We ran SCAN on rhombohedral ordered YIn₀.₅Al₀.₅O₃ (R3, no. 146) (remark: doubtful: it includes the strain energy of another functional's geometry) and found that its ΔH_mix relative to Y₃AlO₆ (R3) and In₃AlO₆ (R3) is -28.13 meV atom⁻¹.
We ran SCAN on rhombohedral YIn₂AlO₆ (R3, no. 146) (remark: doubtful: it includes the strain energy of another functional's geometry) and found that its ΔH_mix relative to Y₃AlO₆ (R3) and In₃AlO₆ (R3) is 14.05 meV atom⁻¹.